First-principles data

Compound; System; Functional; Remark; Total energy difference with respect to the Pca2_1 ferroelectric film [meV per formula unit]
HfO₂ in the polar orthorhombic Pca2_1 phase; clamped to the polar phase's (001) plane at +2% biaxial strain, in its own lowest orientation; r²SCAN+rVV10; not checked against measurements; -13.2